Task: estimate the r2SCAN+rVV10 result for Ta3WBTe4 (space group Ima2) (no spin).
Answer: volumetric mass density 9.39 g/cm^3, cohesive energy per atom 5.96 eV atom⁻¹ and total density of states (TDOS) at EF 0.349 per eV per atom

In the lab, Sr2NiTeO6 (C2/m) shows a density of 6.15 g/cm³ (monoclinic distorted perovskite, X-ray density, X-ray diffraction).
Q: What does r2SCAN+U give for double perovskite Sr₂NiTeO₆ (space group C2/m, no. 12)?
A: The volumetric mass density is 6.12 g/cm^3 and the energy above the convex hull of competing phases is -42 meV atom⁻¹.

Q: What does PBEsol give for LiPd3 (space group Cmmm)?
A: The volumetric mass density is 9.70 g/cm^3 and the total density of states (TDOS) at EF is 0.95 per eV per atom.

Task: estimate the r2SCAN+U result for CoMnF4 (space group Cm).
Answer: volumetric mass density 4.55 g/cm^3

Q: What does r²SCAN give for AcNi2Sn2 (space group P21/m)?
A: The volumetric mass density is 9.07 g/cm^3, the energy above the convex hull of competing phases is -6 meV atom⁻¹, the cohesive energy per atom is 4.41 eV atom⁻¹ and the total density of states (TDOS) at EF is 0.63 per eV per atom.

Task: estimate the r2SCAN+rVV10 result for Na₃CuSe₂ (space group P4₂/mcm, no. 132).
Answer: volumetric mass density 3.28 g/cm^3 and cohesive energy per atom 3.08 eV atom⁻¹

Q: What does r2SCAN+rVV10 give for AgInSi₂As₄ (space group I4̄, no. 82)?
A: The volumetric mass density is 5.16 g/cm^3, the energy above the convex hull of competing phases is 36 meV atom⁻¹ and the cohesive energy per atom is 3.58 eV atom⁻¹.

Task: estimate the r²SCAN result for CsAgSiAs₂ (space group Cmme, no. 67).
Answer: volumetric mass density 4.69 g/cm^3, energy above the convex hull of competing phases -22 meV atom⁻¹ and cohesive energy per atom 3.16 eV atom⁻¹

Q: What does r2SCAN+U give for ZnFeBTe₄O₁₂ (space group I2₁2₁2₁, no. 24)?
A: The volumetric mass density is 4.74 g/cm^3.

Task: estimate the PBE result for NpAs2 (space group P4/nmm).
Answer: volumetric mass density 10.07 g/cm^3, energy above the convex hull of competing phases -64 meV atom⁻¹, cohesive energy per atom 4.27 eV atom⁻¹ and total density of states (TDOS) at EF 1.36 per eV per atom

Q: What does r2SCAN+rVV10 give for CsAuBrCl2 (space group P4/mmm)?
A: The volumetric mass density is 5.22 g/cm^3, the energy above the convex hull of competing phases is 4 meV atom⁻¹ and the cohesive energy per atom is 2.96 eV atom⁻¹.

Task: estimate the r²SCAN result for NaZnN (space group P63/mmc).
Answer: volumetric mass density 4.20 g/cm^3, cohesive energy per atom 2.55 eV atom⁻¹ and total density of states (TDOS) at EF 0.005 per eV per atom

Task: estimate the r²SCAN result for quadruple perovskite EuCu₃Mn₄O₁₂.
Answer: volumetric mass density 6.58 g/cm^3, energy above the convex hull of competing phases -13 meV atom⁻¹, cohesive energy per atom 4.89 eV atom⁻¹ and total density of states (TDOS) at EF 0.42 per eV per atom

Q: What does r2SCAN+rVV10 give for Cs₂Rh₃Nb₃Te₁₂ (space group P1, no. 1)?
A: The volumetric mass density is 5.82 g/cm^3, the energy above the convex hull of competing phases is 22 meV atom⁻¹ and the cohesive energy per atom is 4.11 eV atom⁻¹.

Task: estimate the r2SCAN+rVV10 result for CsSb₂BSe₅ (space group P1̄, no. 2).
Answer: volumetric mass density 4.45 g/cm^3, energy above the convex hull of competing phases 89 meV atom⁻¹ and cohesive energy per atom 3.36 eV atom⁻¹

Task: estimate the r2SCAN+D4 result for 2H-WSeS (space group P6₃mc, no. 186).
Answer: volumetric mass density 8.40 g/cm^3 and energy above the convex hull of competing phases 7 meV atom⁻¹

Q: What does r²SCAN give for VSb₂ (space group I4/mcm, no. 140)?
A: The volumetric mass density is 7.62 g/cm^3, the energy above the convex hull of competing phases is 96 meV atom⁻¹, the cohesive energy per atom is 3.34 eV atom⁻¹ and the total density of states (TDOS) at EF is 0.46 per eV per atom.

Q: What does r²SCAN give for K2Ti5O8N2 (space group C2/m)?
A: The volumetric mass density is 3.73 g/cm^3, the energy above the convex hull of competing phases is 32 meV atom⁻¹ and the cohesive energy per atom is 6.14 eV atom⁻¹.

Task: estimate the r2SCAN+U+rVV10 result for NaMnGe₂O₆ (space group C2/c, no. 15).
Answer: volumetric mass density 4.64 g/cm^3

Q: What does r²SCAN give for Tl₃NbS₄ (space group I4̄3m, no. 217)?
A: The volumetric mass density is 6.00 g/cm^3, the energy above the convex hull of competing phases is -58 meV atom⁻¹ and the cohesive energy per atom is 3.86 eV atom⁻¹.

Q: What does PBE give for Ni₄CuAl₃ (space group R3̄m, no. 166)?
A: The volumetric mass density is 6.62 g/cm^3, the cohesive energy per atom is 4.62 eV atom⁻¹ and the total density of states (TDOS) at EF is 0.51 per eV per atom.

Q: What does r2SCAN+D4 give for TeSCl₈ (space group Fmm2, no. 42)?
A: The volumetric mass density is 2.59 g/cm^3 and the energy above the convex hull of competing phases is -7 meV atom⁻¹.

Q: What does r²SCAN give for LaPt₃As (space group P4/nmm, no. 129)?
A: The volumetric mass density is 13.73 g/cm^3, the energy above the convex hull of competing phases is 35 meV atom⁻¹, the cohesive energy per atom is 5.77 eV atom⁻¹ and the total density of states (TDOS) at EF is 0.36 per eV per atom.

Q: What does r2SCAN+rVV10 give for OsSb₂Te (space group P1̄, no. 2)?
A: The volumetric mass density is 9.20 g/cm^3, the energy above the convex hull of competing phases is -27 meV atom⁻¹ and the cohesive energy per atom is 4.30 eV atom⁻¹.